| compound | case | method | remark | result |
|---|---|---|---|---|
| Si-site Se complexed with H in the vicinity of the Si(001)–SiO2 interface | 3.7 angstroms inside the silicon from interface 1 | hybrid DFT (HSE06) | one site in one model | net spin moment (charge state +1) 0.00 μB |
| diamond-cubic Ge | nitrogen-vacancy pair (N_Ge–V_Ge), at the measured lattice, charge -3, C3v symmetry, atom: the defect's N, with 3 Ge as neighbours | DFT (r2SCAN) | a nearby empty level may soften the modes too much | single-atom (Einstein) wavenumber (stiffest axis, with all other atoms held) 523 cm-1; single-atom (Einstein) wavenumber (middle axis, with all other atoms held) 522 cm-1; single-atom (Einstein) wavenumber (softest axis, with all other atoms held) 238 cm-1 |